DFT results

B2 TiRu (space group Pm-3m) was studied in DFT-r2SCAN, where its density of states within about 0.2 eV of the Fermi level equals 0.224 states/eV per atom and its mean Fermi velocity equals 7.487 10⁵ m/s. Within PET-OMat-S (machine-learned potential), Ag₂CdHfS₂Te₂ (space group Fmm2) is found to have a volume of 29 Å³ per atom. Within DFT-PBEsol, Ta₂Pd₅RuSi₄ (space group I4/mmm) is found to have a bulk modulus of 213 GPa. Cs₂KZrOH₅ (space group I4mm) (+0.5% uniaxial strain along [100]) was studied in DD-RSH-CAM+SOC, where its calculated band gap equals 4.7 eV. Within SevenNet-0 (machine-learned potential), RbCrSe2 (space group I-4m2) (remark: doubtful: it relaxed to a cell whose proportions differ from the given one's by over 8%) is found to have an energy of formation of -0.7 eV per atom. Within DFT-PBEsol, RbLiSe (space group P4/nmm) is found to have a lowest optical phonon at the zone centre (negative if imaginary) of 68.37 cm⁻¹, a mean lattice thermal conductivity at 300 K of 1.999 W/(m K), a lattice thermal conductivity across the c axis at 300 K of 2.391 W/(m K), a lattice thermal conductivity along the c axis at 300 K of 1.214 W/(m K) and a mean lattice thermal conductivity at 300 K with a single isotope of each element of 2.052 W/(m K). tau-MnAl (-2.4% biaxial strain in the (110) plane, other dimensions held) was studied in HSE03 (remark: doubtful; without LO-TO splitting), where its top optical phonon equals 289 cm⁻¹. Within DFT-PBEsol, Fr3Cs3H2Br4 (space group C2/m) is found to have a bulk modulus of 10 GPa. Zr₂TaSn (space group Cmcm) was studied in HISS, where its volume equals 21 Å³ per atom. LiNbO2 (space group P63/mmc) (-3% uniaxial strain along [11-20], other dimensions held) was studied in AM05, where its mean electronic relative permittivity equals 8.403 and its long-wavelength refractive index (mean over directions) equals 2.899. ordered Cd₀.₇₅Hg₀.₂₅S₀.₂₅Te₀.₇₅ (space group P3m1) (-1.5% uniaxial strain along [11-20]) was studied in Stillinger-Weber (force field) (remark: without LO-TO splitting), where its top optical phonon equals 339 cm⁻¹. Within rev-vdW-DF2, AuInTe2 (space group I-42d) is found to have a volume of 34 Å³ per atom.